Simulation summary

Compound	System	Functional	Remark	Dissociation energy at 0 K [eV]
gas-phase dissociation IrCp(vtms)⁺ → Ir(vtms)⁺ (rearranged) + Cp	vtms: vinyltrimethylsilane	ωB97M-V//ωB97X-D3(BJ)	not checked against measurements	4.00
the gas-phase dissociation Cr(CO)5(CNMe)⁺ → Cr(CO)5 + CNMe⁺	CNMe: methyl isocyanide	ωB97M-V//ωB97X-D3(BJ)	not checked against measurements; far from the other functionals; the double hybrid and the other functionals disagree	6.32
the gas-phase dissociation YH(NEtMe)2⁺ (rearranged) → YH(NEtMe) + NEtMe⁺ (rearranged)	-	ωB97M-V//ωB97X-D3(BJ)	not checked against measurements	1.94